Calculated properties

Compound & Symmetry & Case & Functional & Result \\
\hline
Ti$_4$Ni$_3$Ag$_5$Al$_4$ & P$\bar{4}$3m, no. 215 & - & DFT-r2SCAN & electronic DOS in a window of about ±0.4 eV centered on the Fermi energy 0.478 states/eV per atom; E$_{mix}$ (ref. TiAg$_2$Al and TiNi$_2$Al, both Fm$\bar{3}$m) 54.92 meV/atom \\
Au7Bi & Fm-3m & neutral Au-on-Bi antisite, 32-atom cell & DFT-HSE06 & electronic DOS in a window of about ±0.4 eV centered on the Fermi energy 0.243 states/eV per atom \\
PtTe$_2$ (platinum ditelluride) & P$\bar{3}$m1, no. 164 & germanium at the tellurium position (Ge$_{Te}$), site fraction 1/18 & DFT-r2SCAN & electronic DOS in a window of about ±0.4 eV centered on the Fermi energy 0.325 states/eV per atom \\
TaW2N3 & P3m1 & C substituting for N (site 3 of 6), 1 in 24 & DFT (LDA) & electronic DOS in a window of about ±0.4 eV centered on the Fermi energy 0.596 states/eV per atom \\